Computed values

We ran TASK on calcium monophosphide (CaP) (space group P-62m) and found that its theoretical E_gap is 1.0 eV. When MgZr3Zn4 (space group I4/mmm) is calculated with r²SCAN, the theoretical E_gap is 0.0 eV. We ran r²SCAN on CuTaO3 (space group R-3c) and found that its bulk modulus K is 236 GPa. When a (100) slab of ZrMo7 (space group P4/mmm) is calculated with GGA-PBEsol, the surface energy γ is 2.9 J m⁻².